First-principles data

SrCo₂O₄ (P2₁/m, #11) | r2SCAN+U | V_zz(Sr) -4.70 ×10²¹ V/m² | electric field gradient asymmetry η at the strontium nucleus 0.46 | Sr NQCC (absolute value) 34.7 MHz | highest ν_NQR(Sr) 5.67 MHz